With rev-vdW-DF2, we obtain for the band of the symmetric Mo-O stretch of O bonded to Mo (one mode per cell) at the reacting site after the step Si-H* + MoO2Cl2 → Si-MoO2Cl* + HCl on Si(111), with one H on each top Si atom (1.2 nm² cell) (remark: the product may have lower forms) an average bond length for the stretching mode of 1.700 angstrom. Calculations on the band of the Hf-N stretch of N bonded to two C and Hf (mixed with the rock of CH3 bonded to N; one mode per cell) at the reacting site before the step O-Hf(C5H5)(NMe2)2* → O-HfH(C5H5)(NMe2)* + MeN=CH2 (earlier: HfCp(NMe2)3 binds at O-H and loses NMe2 as HNMe2) on (101)-oriented alpha-cristobalite SiO₂ with 4.9 Q3 Si-OH surface sites per nm² (1.6 nm² cell) with rev-vdW-DF2 yield an average bond length for the stretching mode of 2.021 angstrom.